DFT results

formula & system & theory & remark & quadrupole coupling C_Q of ¹¹⁵In [MHz] \\
\hline
amorphous InGaZnO4 of low density (5.53 g/cm³) & In atom (bonded to 6 O at 2.12 to 2.29 Å), defect-free, quenched sample 1 & r2SCAN with semicore states & such values missed their lab check, which had only other elements; a learned potential made the glass & 213 \\
amorphous phase of In-Ga-Zn-O with 4:1:1 cation stoichiometry & In atom (bonded to 5 O at 2.05 to 2.19 Å) (the lower in coupling of 2 such), defect-free, quenched sample 4 & HSE06 on r2SCAN geometries & such values missed their lab check, which had only other elements; a learned potential made the glass & -200 \\